C₇H₈Se (space group No. 4) by HSE12 → calculated band gap Eg 4.58 eV
AsS₂ (space group No. 12) by B3PW91 → calculated band gap Eg 1.93 eV
Mn₄PAs₃ (space group No. 6), +1.2% uniaxial deformation along [001] by HSE06 hybrid DFT → calculated band gap Eg 0.00 eV
TaSeS (space group No. 160), R3m chemical order, 15% hetero-pairs by r²SCAN+D3(BJ) → calculated band gap Eg 0.00 eV; vs experimental value: TaSeS (1T, P-3m1): band gap = 0 eV (a metal, no gap)
epsilon-Ag₃Sn, +2% biaxial strain parallel to (100) by HISS → calculated band gap Eg 0.00 eV; vs experimental value: unstrained Ag3Sn (Pmmn): band gap = 0 eV (a metal, no gap)
cubic TiS₂ (space group No. 227), +2.25% [001]/[110] shear strain by r2SCAN meta-GGA → calculated band gap Eg 0.00 eV; vs experimental value: unstrained TiS2 (C6, P-3m1): optical gap = 0.7 eV (298 K, Ti1+xS2, x near 0)
YGaN₂ (space group No. 166) by GW (G₀W₀@HSE06) → calculated band gap Eg 2.42 eV
Ge₂As₂Te₅ (space group No. 164), +1.5% uniaxial deformation along [0001] by rev-vdW-DF2 → calculated band gap Eg 0.33 eV
Pb2Sn2HgS5 (space group Cm), Cm order with 14% unlike pairs by HSE06 hybrid DFT → calculated band gap Eg 1.02 eV
In3AlP2Sb2 (space group P3m1), on the lattice of In3AlAs2Sb2 by HSE06 hybrid DFT → calculated band gap Eg 0.00 eV
Zn₈AlGa (space group No. 12), -1.5% biaxial strain parallel to (001) by HSE06 hybrid DFT (remark: doubtful: it relaxed to a cell whose proportions differ from the given one's by over 8%) → calculated band gap Eg 0.00 eV
RuAgF6 (space group R-3), +1.2% uniaxial strain along [0001] by HSE06 hybrid DFT → calculated band gap Eg 2.43 eV